Computed values

When neutral Rh_Mg in MgRh₂Zn (P4/mmm, No. 123) (32-atom cell) is calculated with HSEsol, the density of states within about 0.4 eV of the Fermi level is 0.425 states/eV per atom. We ran HSE12s on Pd6Au5Ag (P2/m) and found that its calculated band gap is 0.00 eV. We ran vdW-DF2 on Sb_Se (site 1 of 3) in La₃AgSiSe₇ (P6₃, No. 173) (1 in 28) (remark: doubtful: it includes the strain energy of another functional's geometry) and found that its substitution energy is 2.53 eV. When neutral v_Ge in SiGeO₄ (Cmmm, No. 65) (24-atom cell, from the pure elements) is calculated with PBEsol, the formation energy is 10.92 eV. When a neutral F interstitial in HfTe2 (P-3m1) (under -2.4% of biaxial strain in the (0001) plane, 27-atom cell, Hf-rich) is calculated with r²SCAN+rVV10 (remark: doubtful: it includes the strain energy of another functional's geometry), the formation energy is -2.25 eV. We ran r2SCAN on a slab cut parallel to the (100) plane of RuCuAl₄ (about 12 Å thick) and found that its calculated band gap is 0.00 eV. When Te_S (site 2 of 3) in In₂S₃ (P1, No. 1) (1 in 21) is calculated with rVV10, the substitution energy is 1.07 eV. We ran vdW-DF-C09 on a sheet of GaTeSiAs (P3m1) (4 layers) (remark: doubtful) and found that its electron affinity is 4.96 eV. We ran PBEsol on the (110) facet of Heusler YAu₂In (9.7 Å film) and found that its work function is 3.89 eV. When Cu_Co in B2 CoAl (1 in 16) is calculated with HSE03, the density of states within about 0.4 eV of the Fermi level is 0.274 states/eV per atom. We ran r2SCAN on Pt₃ZnSb₂ (Cmcm, No. 63) and found that its lattice constant a is 12.06 Å, its lattice constant b is 7.009 Å, its lattice constant c is 5.498 Å, its density is 12.78 g/cm³, its mean distance to the nearest neighbour is 2.666 Å and its mean distance from Sb to its 6 nearest neighbours is 2.719 Å. We ran HSE06 on the (100) facet of In₄AlN₅ (I4̄m2, No. 119) (5.1 Å film) (remark: doubtful: the cells may differ in a second way, such as a distortion that only some of them made, so their differences needn't come from the stated change) and found that its calculated smallest direct gap is 1.281 eV. We ran PBEsol on In substituting for Sn (next to 2 S and 4 Se) in Pb4Sn2S3Se3 (P1) (1 in 4) and found that its substitution energy is 0.25 eV. We ran HSE06 on the (100) facet of BaMnFeAs₂ (I4̄m2, No. 119) (5.9 Å film) and found that its work function is 3.30 eV. When Hf_Zr in ZrTiAu₆ (C2/m, No. 12) (1 in 4) is calculated with HSE06, the substitution energy is 0.13 eV. When the (110) surface of Hf3TaMn4 (P4/mmm) (10.9 Å film) is calculated with r2SCAN, the net magnetic moment is 0.67 μB/atom. When the (0001) facet of Ni₃AuBi₈ (R3̄, No. 148) (3.7 Å film) is calculated with r2SCAN (remark: doubtful), the density of states within about 0.2 eV of the Fermi level is 0.482 states/eV per atom. We ran HSE06 on Li_Au in Pt₆AuGa (P4/mmm, No. 123) (1 in 4) (remark: doubtful: it includes the strain energy of another functional's geometry) and found that its substitution energy is -1.87 eV. When Sr substituting for La in LaNi2Al3 (P6/mmm) (1 in 9) is calculated with LDA (remark: doubtful: it includes the strain energy of another functional's geometry), the substitution energy is 1.08 eV. We ran HSE12 on Cd₂Si₂SbAs₃ (C2, No. 5) and found that its hole mass (harmonic mean over directions) is 0.169 m_e. We ran PBEsol on Sb_Te (site 2 of 2) in Pb₂SeTe (Imma, No. 74) (25% Sb) and found that its calculated gap between filled and empty levels is 0.000 eV. When Cd₄HgS₄Se (Cm, No. 8) is calculated with Stillinger-Weber (force field), the bulk modulus is 60 GPa. We ran r²SCAN+D3(BJ) on Sn substituting for B in KBH4 (P42/nmc) (1 in 8) and found that its net spin moment of the cell is 1 μB and its largest spin moment on one atom is 0.036 μB. When neutral v_Zr (site 3 of 3) in Zr₃MoSi₂ (Pmc2₁, No. 26) (24-atom cell, from the pure elements) is calculated with PBEsol, the formation energy is 3.46 eV. We ran PBEsol on Ge₂MnSe₄ (R3̄m, No. 166) and found that its density of states within about 0.4 eV of the Fermi level is 0.366 states/eV per atom, its spin polarisation near the Fermi level is 37.61 % and its largest spin moment on one atom is 3.910 μB. When a 2D slab of GeAsSe (C2/m, No. 12) (1 layer) is calculated with rVV10, the formation energy is 0.03 eV/atom. When W substituting for Mo (next to 4 Mo, 1 Ta and 3 Ti) in Ti3TaMo8 (Immm) (1 in 24) is calculated with optB88-vdW, the density of states within about 0.4 eV of the Fermi level is 0.753 states/eV per atom. When ZnGeCS (P3m1) is calculated with r2SCAN, the volume is 15.2 Å³/atom. When neutral Mg_Si in a sheet of MgSnSi₂O₆ (30-atom cell) is calculated with HSE06, the calculated widest gap near the Fermi level is 3.672 eV, the calculated gap between filled and empty levels is 0.083 eV, the net spin moment of the cell is 2 μB and the largest spin moment on one atom is 0.220 μB. When Y2ScInN4 (Pmm2) is calculated with MACE-MPA-0 (machine-learned potential), the lowest optical phonon at the zone centre (negative if imaginary) is -88.81 cm⁻¹. We ran r²SCAN+rVV10 on S substituting for Te in CrPd5Te (P4/mmm) (1 in 4) (remark: not the ground state; doubtful: it includes the strain energy of another functional's geometry) and found that its substitution energy is 0.43 eV. We ran PBEsol on the (100) surface of Hf2TaSi2 (P4/mbm) (16.9 Å film) and found that its work function is 4.05 eV.